{"formula": "Sc2Fe3Ir", "sg": "R-3m", "case": "Mn substituting for Fe, 1 in 12", "xc": "PBEsol", "substitution energy E_sub [eV]": 0.15}
{"formula": "Cd2HgSe3", "sg": "R3", "case": "Ga substituting for Cd (site 2 of 2), 1 in 8", "xc": "LDA", "remark": "doubtful: it includes the strain energy of another functional's geometry", "substitution energy E_sub [eV]": 0.51}
{"formula": "γ2-Mn5Al8", "sg": "R3m", "case": "V substituting for Al (next to 9 Al and 3 Mn), 1 in 16", "xc": "BEEF-vdW", "remark": "doubtful: it includes the strain energy of another functional's geometry", "substitution energy E_sub [eV]": -0.96}
{"formula": "rhombohedral In2GaAs3", "sg": "R3", "case": "Al-on-Ga substitution (site 1 of 2), on 1 of 4 sublattice sites", "xc": "SevenNet-l3i5 (machine-learned potential)", "substitution energy E_sub [eV]": -0.33}
{"formula": "trigonal Sc2C", "sg": "P-3m1", "case": "Ti-on-Sc substitution, on 1 of 18 sublattice sites", "xc": "r²SCAN+SOC", "remark": "doubtful: it includes the strain energy of another functional's geometry", "substitution energy E_sub [eV]": 0.09}
{"formula": "hexagonal BeLa3LuS7", "sg": "P63", "case": "Sb-on-S substitution (site 1 of 3), on 1 of 14 sublattice sites", "xc": "HSE06", "remark": "doubtful: it includes the strain energy of another functional's geometry", "substitution energy E_sub [eV]": 3.90}
{"formula": "rhombohedral Mg2Fe3Sn", "sg": "R-3m", "case": "Cd-on-Mg substitution, on 1 of 8 sublattice sites", "xc": "r²SCAN", "remark": "doubtful: it includes the strain energy of another functional's geometry", "substitution energy E_sub [eV]": 0.42}
{"formula": "tetragonal Nb4N5", "sg": "I4/m", "case": "In-on-Nb substitution, on 1 of 16 sublattice sites", "xc": "PET-OMAD-S (machine-learned potential)", "substitution energy E_sub [eV]": 4.53}